gaseous Ni(CO)3(PMe3)⁻, doublet, in loosely held pieces, anion of: tricarbonyl(trimethylphosphine)nickel
functional: ωB97X-D3(BJ)
remark: the ion is at best metastable
shortest Ni-C distance: 1.772 Å
Ni-P distance: 4.559 Å

gaseous Ni(CO)3(py)⁻, doublet, in loosely held pieces, anion of: tricarbonyl(pyridine)nickel
functional: ωB97X-D3(BJ)
shortest Ni-C distance: 1.773 Å
Ni-N distance: 6.433 Å